First-principles data

Calculations on CaGd2Te4 [I-42d] with r²SCAN yield a net magnetization of 0.0 μB/atom.
With r²SCAN+rVV10, we obtain for Co3Ti2Sc [P4/mmm] a bulk modulus B0 of 145 GPa.
Calculations on Rh3ZnB [Pm-3m] with r²SCAN yield a computed Eg of 0.0 eV.
With r²SCAN, we obtain for GaMgNd [P-62m] (remark: 4f moments left out) a net magnetization of 0.0 μB/atom.